crystal	symmetry	case	functional	result	experiment
CsPd5BiS2	P4/mmm	-	r2SCAN+rVV10	degree of current spin polarization (negative when minority-spin dominated) 0.0 %; rms Fermi velocity 5.17 10⁵ m/s; minimum plasma energy ħω_p over all directions 0.77 eV; ρ × λ 20.4 10⁻¹⁶ Ω m²; (ρλ)_min (best transport axis) 14.0 10⁻¹⁶ Ω m²; ρ0λ along the worst transport axis 265.7 10⁻¹⁶ Ω m²	-
Br6CuRb2Rh	I4	-	r2SCAN+rVV10	magnetic moment 0.00 μ_B/atom	-
chalcopyrite ZnSiAs2	I-42d	-	G0W0@r2SCAN	lowest direct QP gap from one-shot GW starting from r2SCAN 1.93 eV; offset of the smallest direct gap above the band gap in G0W0 starting from r2SCAN 0.00 eV	smallest direct gap = 2.12 eV (300 K, reflectance spectra)
LaO6SbSi	P312	-	r²SCAN	calculated band gap 4.70 eV	-
CrSCl (chromium sulfide chloride)	F-43m	-	r2SCAN+rVV10	ρ 3.31 g/cm3; decomposition energy ΔEd (compound minus competing phases) 24 meV per atom; cohesive energy per atom 3.99 eV per atom	-
NiPt2Zr	P4/mmm	-	r²SCAN	electrical resistivity of a square nanowire 8 nm wide at 300 K (r2SCAN) 38.0 μΩ cm	-
Al2B2O7Rb2	P312	temperature: 300	Boltzmann equation in PET-MAD, on a structure that the potential relaxed and DFT didn't	proportion of lattice thermal conductivity due to interband phonon tunnelling at 300 K (Boltzmann transport, machine-learned interatomic potential) 58 %; four-phonon scattering fraction for heat-carrying phonons at 300 K (BTE, MLIP) 15 %; cutoff MFP giving half of the total lattice thermal conductivity at 300 K by the BTE with a machine-learned force field 1.4 nm	-
HgPt4S5	C2/c	-	r2SCAN+rVV10	mean atomic volume 19.1 Å^3/atom	-